First-principles data

## LaRh2Ge2 in I4/mmm, (103) surface
r²SCAN results
γ_surf: 1.2 J m-2

## Cs3TeI in P21/m, (100) surface
r2SCAN+rVV10 results
γ_surf: 0.2 J m-2

## (011)-oriented Al1 Be2 Cs1 S4 surface in Ima2
r2SCAN+rVV10 results
γ_surf: 0.4 J m-2

## (001)-oriented Au1 Ba1 surface in Pnma
GGA-PBE results
γ_surf: 0.4 J m-2

## (011)-oriented La3 Ru1 surface in Pnma
GGA-PBE results
γ_surf: 0.7 J m-2

## (010)-oriented Ac2 Hg1 Pd2 surface in Cmmm
r2SCAN+rVV10 results
γ_surf: 0.9 J m-2

## (001)-oriented mercury indium sulfide surface in P21/m
r2SCAN+rVV10 results
γ_surf: 0.1 J m-2

## (331)-oriented Pa2 Sb1 Te1 surface in Fm-3m
r2SCAN+rVV10 results
γ_surf: 1.3 J m-2

## (211)-oriented CsCl-type ZrIr surface
r²SCAN results
remark: perhaps lowered by a distortion
γ_surf: 1.4 J m-2

## (001)-oriented Ac1 Pt2 Si2 surface in C2/m
r²SCAN results
γ_surf: 1.1 J m-2

## h-BN in P63/mmc, (0001) surface
r2SCAN+rVV10 results
γ_surf: 0.2 J m-2

## BaCd2I6 in Cmmm, (010) surface
r2SCAN+rVV10 results
γ_surf: 0.1 J m-2

## (101)-oriented Ir1 Mg1 Pt2 surface in P4/mmm
r²SCAN results
γ_surf: 2.0 J m-2

## (211)-oriented Heusler Au2ZrIn surface
r²SCAN results
γ_surf: 1.2 J m-2

## (01-15)-oriented As1 Hg1 In1 Te1 surface in R3m
GGA-PBE results
γ_surf: 0.3 J m-2

## (112)-oriented Dy1 La1 Si1 surface in Pnma
r²SCAN results
γ_surf: 1.0 J m-2

## (101)-oriented Pd2 Si2 Y1 surface in I4/mmm
r²SCAN results
γ_surf: 1.7 J m-2

## (0001)-oriented Cs1 Ga6 Y2 surface in P6/mmm
GGA-PBE results
γ_surf: 0.3 J m-2

## (10-11)-oriented ordered Hf0.5Ti0.5 surface in P-6m2
r2SCAN+rVV10 results
γ_surf: 2.2 J m-2

## (001)-oriented As2 Ba1 Ni2 surface in P4/mmm, another cut
r²SCAN results
γ_surf: 1.0 J m-2

## A15 V3Pt in Pm-3n, (110) surface
GGA-PBE results
γ_surf: 2.8 J m-2

## LiPt in P63/mmc, (10-10) surface
GGA-PBE results
remark: perhaps lowered by a distortion
γ_surf: 1.2 J m-2

## TiSiSe in I4/mmm, (001) surface
r2SCAN+rVV10 results
γ_surf: 0.2 J m-2

## (10-12)-oriented Au1 Ba1 Sb1 surface in P63/mmc
r2SCAN+rVV10 results
γ_surf: 0.7 J m-2

## (11-22)-oriented Ca1 La1 Si1 surface in P63/mmc
r²SCAN results
γ_surf: 0.6 J m-2

## SrAu3Ge in P4/nmm, (100) surface
GGA-PBE results
γ_surf: 0.6 J m-2

## (100)-oriented As2 Fe2 Pd1 Se4 surface in P21/c, no spin
r2SCAN+rVV10 results
γ_surf: 0.7 J m-2

## (111)-oriented Cu3Au-type ScIr3 surface
GGA-PBE results
γ_surf: 2.0 J m-2

## CsLiIr4Si4 in P4/mmm, (001) surface, another cut
GGA-PBE results
γ_surf: 0.5 J m-2

## ferroselite (iron diselenide), (100)-oriented surface, no spin
r2SCAN+rVV10 results
γ_surf: 1.7 J m-2

## BaW2P2 in I4/mmm, (001) surface, another cut
GGA-PBE results
γ_surf: 1.0 J m-2

## (10-11)-oriented Au2 Ga1 Mg1 surface in P63/mmc, another cut
r²SCAN results
γ_surf: 1.0 J m-2